{"compound": "Li3CrF6", "space_group": "P2_1/c, #14", "method": "derived from harmonic phonons (r2SCAN+U, with PBEsol+U's Born charges)", "harmonic volumetric heat capacity at 298 K (r2SCAN+U) [MJ/(m³·K)]": 3.49}
{"compound": "Mo4ReSi3", "space_group": "I4/mcm, #140", "system": "(321) slab", "method": "r2SCAN", "E_surf [J m-2]": 2.47}
{"compound": "Li3Sc3Mo4S14", "space_group": "P1, #1", "method": "r2SCAN", "formation energy from the elements [eV/atom]": -1.43}
{"compound": "Ag2MgSiTe4", "space_group": "I-4", "system": "temperature: 300", "method": "Boltzmann equation in r2SCAN+rVV10", "lattice thermal conductivity (κxx + κyy + κzz)/3 at room temperature (r2SCAN, BTE) [W m⁻¹ K⁻¹]": 0.84, "lattice contribution to the thermal conductivity along the least conducting axis at room temperature, calculated by solving the BTE with the r²SCAN functional [W m⁻¹ K⁻¹]": 0.81, "lattice thermal conductivity anisotropy ratio κ_max/κ_min at room temperature (BTE, r2SCAN)": 1.05, "mean relative phonon linewidth at room temperature (BTE, r2SCAN) [%]": 4.11, "wave-like tunneling fraction of the lattice thermal conductivity at room temperature from the Boltzmann transport equation with r2SCAN [%]": 10.93}
{"compound": "GeClF", "space_group": "Pnma, #62", "system": "(101) slab", "method": "r2SCAN+D4", "E_surf [J m-2]": 0.16}
{"compound": "SrIr2O4", "space_group": "Pnma, #62", "system": "element: Sr", "method": "harmonic phonons in HSE06 (as a correction to r2SCAN's)", "lowest HSE06 optical phonon frequency at Γ (negative if imaginary) [1/cm]": 71, "HSE06 highest zone-center phonon frequency without the non-analytical correction [1/cm]": 659, "HSE06 frequency of the lowest cell-doubling zone-boundary mode (imaginary modes shown as negative) [1/cm]": 38, "largest imaginary phonon frequency (HSE06, given as negative, 0 if none) [1/cm]": 0, "HSE06 maximum phonon frequency ω_max [1/cm]": 662, "average vibrational frequency calculated with the HSE06 hybrid functional [1/cm]": 369}
{"compound": "Ba4PdP2", "space_group": "I-42d, #122", "system": "temperature: 600, bands: hse06, carriers: electrons, doping: 19", "method": "r2SCAN's bands fitted to HSE06's (with spin-orbit coupling)", "bandgap of the input band structure (HSE06 with SOC) [eV]": 1.00}
{"compound": "Ga2(SeO4)3", "space_group": "R-3, #148", "measured": "density = 4.1 g/cm³ (rhombohedral, powder)", "method": "HSE06", "calculated minimum direct band gap [eV]": 4.96, "mass density [g/cm^3]": 4.02, "formation energy with respect to competing phases [meV atom⁻¹]": -14}
{"compound": "Ca2PtO4", "space_group": "P-62m", "method": "r2SCAN", "cell volume per atom [Å^3/atom]": 12.2}
{"compound": "BaCuO2", "space_group": "P3121", "method": "r2SCAN+U", "remark": "the magnetic order is undecided", "magnetic moment per atom [μB/atom]": 0.25}
{"compound": "MgZnS2", "space_group": "P-4m2", "system": "temperature: 300", "method": "r2SCAN", "phonon thermal conductivity along the c axis at room temperature from r2SCAN Boltzmann transport calculations [W m⁻¹ K⁻¹]": 15.01}
{"compound": "Cu2GeO3", "space_group": "Cmc2_1, #36", "method": "HSE06", "cell volume per atom [Å^3/atom]": 20.2}
{"compound": "InAlS2", "space_group": "I4/mcm, #140", "method": "r2SCAN+rVV10", "cell volume per atom [Å^3/atom]": 22.3}
{"compound": "BiAs3O6", "space_group": "P2_13, #198", "method": "HSE06", "cell volume per atom [Å^3/atom]": 19.4}
{"compound": "Pt2Te", "space_group": "P-3m1, #164", "method": "a learned potential, on a structure that the potential relaxed and DFT didn't", "volume of the MLFF-optimized structure without DFT optimization [Å^3/atom]": 19.07, "E_f (MLIP energy and geometry, not DFT-relaxed) [eV/atom]": -0.054, "energy relative to competing phases from a machine-learning potential, on a geometry optimized with the potential but not with DFT [meV atom⁻¹]": 163}
{"compound": "La3CuN3", "space_group": "P4/mmm, #123", "method": "r2SCAN", "r2SCAN λ⟨ω²⟩ with spin-orbit correction where applied [meV²]": 247, "ωln [meV]": 22.6}
{"compound": "BiRhSe", "space_group": "P2_13, #198", "method": "HSE06", "calculated Eg [eV]": 0.71}
{"compound": "CaDy16HfSe8S19", "space_group": "Cm, #8", "method": "r2SCAN", "formation energy from the elements [eV/atom]": -2.27}
{"compound": "Si7Se12S2", "space_group": "I-4, #82", "method": "r2SCAN with the gap of HSE06, with independent particles", "film extinction coefficient at 193 nm": 1.19, "film n at 193 nm": 2.25}
{"compound": "Cs2Ni(O2)2", "space_group": "Immm, #71", "method": "r2SCAN+U", "mass density [g/cm^3]": 3.93}
{"compound": "MgZr2N3", "space_group": "Immm, #71", "method": "r2SCAN", "minimum plasma energy over polarizations [eV]": 4.22, "Ep,mid/Ep,max of the three principal plasma energies": 0.88, "integrated solar absorptance A_sol of an optically flat surface [%]": 49, "visible light transmittance of a film 10 nm thick [%]": 73, "localized surface plasmon resonance quality factor −ε1/ε2 at 633 nm": 0.00, "reflectance R at λ = 633 nm [%]": 38}
{"compound": "GaS", "space_group": "R3m, #160", "system": "carriers: electrons", "method": "PBEsol, with the gap widened to HSE06's", "optical dielectric constant ε∞ with the gap opened to match HSE06": 6.1, "ε_static (Eg widened to the HSE06 value)": 8.3}
{"compound": "ScGeTaN4", "space_group": "P4_1, #76", "method": "r2SCAN", "G [GPa]": 134, "modulus of elasticity in tension [GPa]": 335}
{"compound": "TlBa2NbO6", "space_group": "R-3, #148", "system": "(11-26) slab", "method": "r2SCAN", "E_surf [J m-2]": 1.11}